Calculated properties

tetragonal AgAl2SbTe2 [I-4m2], carriers: holes; full matrix elements in PBEsol, on HSE06's bands; μ_h from full matrix elements 430 cm² V⁻¹ s⁻¹
tetragonal Sc3Rh4Al intermetallic [P4/mmm]; r2SCAN; crystallographic density D_x 7.61 g/cm³; signed distance to the hull of all other phases (positive above) 23 meV per atom; atomization energy per atom 5.77 eV atom⁻¹; density of states at the Fermi level 0.26 per eV per atom